DFT results

Calculations on Ti₂NbPd intermetallic (P4/mmm) with DFT (r2SCAN) yield a mean atomic volume of 16.4 A^3/atom. With DFT (r2SCAN), we obtain for Ta₂MoIr intermetallic (Fm-3m) a real part of the dielectric function at 633 nm of 22 and an ε2 at 633 nm of 30. With DFT (r2SCAN), we obtain for SrCuMnSe3 (Cmcm) a mean Sr Bader volume of 18.9 Å³, a mean Cu Bader volume of 13.2 Å³, a mean Mn Bader volume of 11.9 Å³ and a mean Se Bader volume of 29.1 Å³. With DFT (r2SCAN), we obtain for Er2(CO3)3 (I213) a mean Er Bader volume of 12.7 Å³, a mean C Bader volume of 3.2 Å³ and a mean O Bader volume of 14.9 Å³. With r²SCAN+U, we obtain for A-site-ordered perovskite SmCu₃Fe₄O₁₂ (remark: 4f levels left out; 4f moments left out) a bandgap pressure coefficient αP of -6.3 meV/GPa, a calculated derivative of the band gap with respect to ln V of 1.32 eV, a calculated V(∂Eg^dir/∂V) of 1.56 eV, a slope of ln(magnetic moment) vs. ln(volume) of 0.13 and a hydrostatic bulk modulus of 210 GPa. Calculations on Zr₂TiNi₂ intermetallic (Immm) with DFT (r2SCAN) yield an intensity reflection coefficient at 450 nm of 52 %, an intensity reflection coefficient at 550 nm of 56 %, an intensity reflection coefficient at 633 nm of 64 % and an intensity reflection coefficient at 650 nm of 64 %. Calculations on KHS₄ (P-1) with hybrid DFT (HSE06) yield a calculated band gap of 2.22 eV. With DFT (r2SCAN), we obtain for MgIn₆Bi intermetallic (C2/m) an intensity reflection coefficient at 450 nm of 79 %, an intensity reflection coefficient at 550 nm of 79 %, an intensity reflection coefficient at 633 nm of 78 % and an intensity reflection coefficient at 650 nm of 78 %. Calculations on CaCeN₂ (calcium cerium nitride) (I4₁/amd) with DFT (r2SCAN) yield a 5d orbital population per Ce atom (occupied states) of 1.9, a band center ε_5d − E_VBM of occupied Ce states of -1.79 eV, a 4f orbital population per Ce atom (occupied states) of 0.9, a band center ε_4f − E_VBM of occupied Ce states of -0.71 eV, a 2p orbital population per N atom (occupied states) of 4.2 and a band center ε_2p − E_VBM of occupied N states of -1.19 eV. With r²SCAN+rVV10, we obtain for K₃InAs₂ (potassium indium arsenide) (Ibam) an electron effective mass of 0.17 m₀. With DFT (r2SCAN), we obtain for Y3CuGa3Si2 (P-62m) a L* value of 77, a CIELAB a* (+ red, − green) of 5, a CIELAB b* (+ yellow, − blue) of -4 and a chroma (C*ab) of 6. With DFT (r2SCAN), we obtain for Mg₂PdAu intermetallic (P4/mmm) a plasma frequency of 7.77 eV, a r.m.s. Fermi speed of 11.4 ×10⁵ m/s, a product of electrical resistivity ρ and carrier mean free path λ of 9.61 ×10⁻¹⁶ Ω m², a minimum plasma energy ħω_p of 7.53 eV, a maximum plasma frequency of 7.89 eV and a ρλ product along the best axis of 9.37 ×10⁻¹⁶ Ω m². With DFT (r2SCAN), we obtain for InGeNbO₆ (P4₂nm) a formation energy from the elements of -2.21 eV atom⁻¹. Calculations on Tl₂LaMnBr₈ (thallium lanthanum manganese bromide) (P-1) with r²SCAN+U+rVV10 yield a 6s orbital population per Tl atom (occupied states) of 1.9, a band center ε_6s − E_VBM of occupied Tl states of -3.42 eV, a 6p orbital population per Tl atom (occupied states) of 0.8, a 5d orbital population per La atom (occupied states) of 1.6, a 4f orbital population per La atom (occupied states) of 0.2 and a band center ε_4f − E_VBM of occupied La states of -1.27 eV. With r²SCAN+rVV10, we obtain for C₆H₁₂O₁₄P₂Zn (P-1) a C11 of 47.3 GPa, a C12 of 21.2 GPa, a C13 of 24.2 GPa, a C22 of 80.5 GPa, a C23 of 17.9 GPa and a C33 of 39.2 GPa. With DFT (r2SCAN), we obtain for Sr₂Rh₃CuZn₄ intermetallic (P-4m2) a magnitude of CQ(Cu) of 26.1 MHz and a highest Cu NQR frequency of 13.1 MHz. With DFT (r2SCAN), we obtain for CaMgPt₂Ga₂ intermetallic (P-3m1) a real part of the dielectric function at 633 nm of -6.3 and an ε2 at 633 nm of 13. Calculations on stannite copper manganese tin selenide with r²SCAN + spin-orbit coupling yield a magnetocrystalline anisotropy constant of 0.11 MJ/m³ and a magneto-crystalline anisotropy energy E_MCA of 0.13 meV per magnetic atom. With r²SCAN+rVV10, we obtain for C4H22Cl3NdO10 (P-1) a C24 of 2.3 GPa, a C25 of -2.9 GPa, a C26 of 0.3 GPa, a C34 of 3.7 GPa, a C35 of -3.5 GPa and a C36 of -4.9 GPa. With DFT (r2SCAN), we obtain for Ni₈Pt₆Al intermetallic (P-1) a formation energy from the elements of -0.22 eV atom⁻¹. Calculations on La₅Ag₂Au₅ intermetallic (C2/m) with DFT (r2SCAN) yield an intensity reflection coefficient at 450 nm of 46 %, an intensity reflection coefficient at 550 nm of 58 %, an intensity reflection coefficient at 633 nm of 64 % and an intensity reflection coefficient at 650 nm of 64 %. With r²SCAN + spin-orbit coupling, we obtain for BaYF5 (C2/c) a valence-band spin splitting of 0.00 meV, a spin-splitting parameter α of the valence band of 0.00 eV Å, a SOC-induced conduction-band spin splitting of 0.00 meV and a conduction band spin splitting parameter αc of 0.00 eV Å. With r²SCAN+U, we obtain for Li₄Fe₃V₃Sb₂O₁₆ (P1) an energy above the ground-state hull of 23 meV atom⁻¹, a crystal density of 4.82 g/cc and a SOC-corrected formation energy of -2.089 eV atom⁻¹. With DFT (r2SCAN), we obtain for Cu₆OF₁₁ (P1) a dNN(Cu–O) of 1.83 Å and a dNN(Cu–F) of 1.88 Å. With DFT (r2SCAN), we obtain for NaTl₂SbO₆ (R3) an energy separation between the two highest valence bands of 0.00 eV. Calculations on BaTmPuO6 (P-31c) with r²SCAN shifted to the HSE06 gap (remark: 4f levels left out) yield a direct absorption onset at α = 1 μm⁻¹ of 3.29 eV, a calculated optical absorption onset relative to Eg of 0.09 eV, a direct absorption onset at α = 10 μm⁻¹ of 3.65 eV, a linear absorption coefficient (direct transitions, 589 nm) of 0.00 per μm and an ideal solar conversion efficiency of a 0.5 micron thick PV cell without phonon-assisted absorption of 2.3 %. Calculations on BaCoPuO₅ (barium cobalt plutonium oxide) (C2/c) with r²SCAN+U shifted to the HSE06 gap yield a calculated optical absorption onset relative to Eg of 0.37 eV, a direct absorption onset at α = 10 μm⁻¹ of 2.32 eV, a linear absorption coefficient (direct transitions, 589 nm) of 0.00 per μm and an ideal solar conversion efficiency of a 0.5 micron thick PV cell without phonon-assisted absorption of 13.6 %. Calculations on RbTl2IrBr6 (Pmmn) with r²SCAN+rVV10 yield a mean Rb Bader volume of 28.7 Å³, a mean Tl Bader volume of 33.5 Å³, a mean Ir Bader volume of 16.1 Å³ and a mean Br Bader volume of 34.5 Å³. With DFT (r2SCAN), we obtain for CuMgPu₂O₈ (copper magnesium plutonium oxide) (Cmmm) a magnetic moment per atom of 0.25 μB/atom. With r²SCAN+rVV10, we obtain for (NH₄)₂(N₂H₆)(SO₄)₂ (P-1) a mean atomic volume of 7.9 A^3/atom. With GW (G0W0@r²SCAN), we obtain for NaCuSe (P4/nmm) a quasi-particle pole strength at the valence band top of 0.70 and a quasiparticle weight at the conduction band minimum of 0.77. Calculations on zirconium trisulfide (ZrS₃) (Cmcm) with r²SCAN+rVV10 yield a main component Vzz of the EFG tensor at Zr of 1.11 ×10²¹ V/m², an EFG asymmetry parameter η at the Zr site of 0.11, a magnitude of CQ(Zr) of 4.70 MHz and a highest Zr NQR frequency of 1.41 MHz.